Simulation summary

| crystal | symmetry | theory | remark | ΔH$_f$ [eV per atom] | expt. |
|---|---|---|---|---|---|
| tetragonal CoPdSi | P4/nmm | r2SCAN | - | -0.39 | - |
| monoclinic BrI$_3$Mg$_4$Te$_2$ | Cm | PET-OMat-S+D3(BJ) (machine-learned potential) | - | -1.21 | - |
| RuCoNi2Al6 | P3m1 | PBEsol | - | -0.52 | - |
| tetragonal BiCd$_2$Cs$_2$Sb | P4mm | PBEsol | - | -0.38 | - |
| Cd2Pb2Se3Te | P3m1 | PBEsol | - | -0.37 | - |
| monoclinic KRbSe$_5$ | Cm | vdW-DF-C09 | - | -0.69 | - |
| monoclinic Pb$_2$S$_2$Se$_2$SnZn | Pm | MS-B86bl | doubtful: it includes the strain energy of another functional's geometry | -0.35 | - |
| Ti2Co3Al3 | P4mm | AM05 | doubtful: it includes the strain energy of another functional's geometry | -0.42 | - |
| trigonal HfS$_6$Se$_2$Sn$_3$ | P3m1 | rev-vdW-DF2 | - | -0.76 | - |
| SC16 GaAs | Pa-3 | HSE06 | - | -0.30 | GaAs (F-43m): formation enthalpy = -71 kJ/mol (298 K) |
| orthorhombic FeIr$_3$Nb$_2$ | Cmmm | PBEsol | - | -0.49 | - |
| orthorhombic lead niobate | Pmma | r2SCAN | - | -2.61 | - |
| Ti4CuAl5 | P4/mmm | MACE-MPA-0 (machine-learned potential) | - | -0.39 | - |
| CuInSbO4 | Imma | HSE06 | doubtful: it includes the strain energy of another functional's geometry | -1.05 | - |
| orthorhombic Hg$_4$Se$_5$Sn$_4$Te$_3$ | Cmm2 | r2SCAN+rVV10 | - | -0.15 | - |
| Pt4Ag3 | R3 | r2SCAN-L | doubtful: it includes the strain energy of another functional's geometry | -0.01 | - |
| tetragonal PbSc$_2$ | P4/nmm | HSE06 | doubtful: it includes the strain energy of another functional's geometry | -0.54 | - |
| trigonal CoO$_6$PdSr | P312 | N12 | - | -0.94 | - |
| rhombohedral Al$_3$Ga$_4$N$_7$ | R3m | HSE06 | - | -0.61 | - |
| orthorhombic C$_2$Hf$_7$N$_2$Nb | Pmm2 | MACE-MPA-0 (machine-learned potential) | - | -0.95 | - |
| RhNi7 | Fm-3m | r2SCAN-L | doubtful: it includes the strain energy of another functional's geometry | 0.02 | - |
| cubic IrMgRuTa | F$\bar{4}$3m | LDA | - | -0.51 | - |
| rhombohedral AlLi$_2$O$_4$Sc | R$\bar{3}$m | PBEsol | - | -2.71 | - |
| tetragonal Co$_2$Ga$_3$Pt | P4/mmm | LDA | doubtful: it includes the strain energy of another functional's geometry | -0.42 | - |